DFT results

With PBEsol + dilute-defect thermodynamics, we obtain for one excess Al atom in orthorhombic Al-Ni compound Al$_{3}$Ni [Pnma] (on a Ni site, having kicked out the Ni atom) (remark: not checked against measurements) an E$_{f}$,eff (low T, stoichiometric composition) of 2.07 eV.